Calculated properties

Within HSE06 hybrid DFT, ZnSc₂O₄ [Fd3̄m] is found to have a computed minimum direct energy gap of 4.88 eV.